Computed values

[ωB97M-V//ωB97X-D3(BJ)] gas-phase dissociation WF5(NHtBu) → WF4(NHtBu) + F (remark: not checked against measurements): bond dissociation energy at 0 K = 4.26 eV
[RPBE] Mo/O/Mo sandwich with bcc (110) leads and an O coverage of 21.4 atoms/nm², listed from the bottom up, close-packed rows parallel (remark: the same calculation in r2SCAN missed its lab check; an idealized interface; the parted faces rebuild; a lower structure may exist): work of separation (at the weakest cut) = 0.59 J/m²
[RPBE//r2SCAN+rVV10] Cl/Si(001)-(2×1), Cl-covered everywhere but the reaction site, reaction H* + H* → H2(g) (recombinative desorption) at the two atoms of one dimer (Si-H and Si-H), 2.36 nm² cell (remark: not checked against measurements): reaction energy (to the separated products) = 1.88 eV, reaction energy (to the adsorbed products, before desorption) = 1.90 eV, desorption energy of the gaseous product = -0.03 eV
[CCSD(T)-corrected RPA+rSE//r2SCAN+rVV10] SiMe3(NMe2) adsorbed on bare α-quartz SiO2(0001), closed by siloxane bridges, coverage 0.70 per nm², intact (remark: not checked against measurements): adsorption energy (negative if bound) = -0.43 eV